Computed values

We ran hybrid DFT (HSE06) on Ag5Se(10-10) surface (space group P-62m) (slab thickness = 13.1 Å) and found that its vacuum work function is 5.0 eV.

We ran DFT (PBEsol) on ordered InTe0.5S2.5 (space group P1) and found that its formation energy per atom is -0.3 eV atom⁻¹.

When Mo3ReS4Se4 (space group Imm2) is calculated with GFN1-xTB (tight binding) (remark: doubtful: it relaxed to a cell whose proportions differ from the given one's by over 8%), the density of states N(E) averaged over approximately E_F ± 0.4 eV is 0.256 states/eV per atom.

We ran PET-OMat-S (machine-learned potential) on a neutral vacant Zn site in Pd6TaZn (space group P4/mmm) (32-atom cell, μ_i = μ_i(pure element)) and found that its energy of formation is 2.4 eV.

We ran PBEsol+D3 on a neutral Sb-on-B antisite in BGaPSb (space group P3m1) (36 atoms/cell) and found that its calculated energy separation between the highest filled and lowest empty states is 0.000 eV.

When a neutral Cl-on-Br antisite in BrClCs2F2 (space group I4mm) (30-atom cell, μ_i = μ_i(pure element)) is calculated with r²SCAN+D3(BJ)-ATM, the energy of formation is 0.1 eV.

We ran DFT (LDA) on HfSeTe(110) surface (space group F-43m) (slab thickness = 11.0 Å) (remark: doubtful: it includes the strain energy of another functional's geometry) and found that its surface formation energy is 0.5 J/m^2.

We ran DFT (PBEsol) on BiNiTe(110) surface (space group Pmn21) (slab thickness = 12.7 Å) and found that its vacuum work function is 4.4 eV.

We ran DFT (PBEsol) on F6SrW (space group C2) and found that its mean atomic volume is 17 Å3/atom.

When Y substituting for Mo in α-MoB2 (space group P6/mmm) (1 in 8) is calculated with optPBE-vdW, the density of states N(E) averaged over approximately E_F ± 0.4 eV is 0.466 states/eV per atom.

We ran hybrid DFT (HSE06) on AgMoZr6(100) surface (space group C2/m) (slab thickness = 7.0 Å) and found that its calculated bandgap energy is 0.0 eV.

When tin monosulfide (space group P21/m) is calculated with mBEEF, the median ħω of optical transitions is 2.808 eV.

We ran DFT (r2SCAN) on Ag2LaZn(11-20) surface (space group R-3m) (slab thickness = 9.1 Å) and found that its calculated bandgap energy is 0.0 eV.

We ran DFT (r2SCAN) on B4Nb3(100) surface (space group Immm) (slab thickness = 7.8 Å) and found that its mean nearest-neighbor separation is 2.031 Å, its slab thickness between the outermost nuclei is 6.170 Å and its shortest interatomic distance d_min is 1.752 Å.

We ran DFT (r2SCAN) on a neutral vacant N site (next to 2 Al and 2 Ga) in ordered Ga0.25Al0.75N (space group P-4m2) (32 atoms/cell) and found that its mean radial displacement of the defect's first coordination shell (positive outward) is -0.033 Å and its greatest distance moved by any host atom is 0.066 Å.

We ran hybrid DFT (HSE06) on FeNi5(110) surface (space group P4/mmm) (slab thickness = 3.5 Å) and found that its net magnetization is 1.3 μ_B/atom.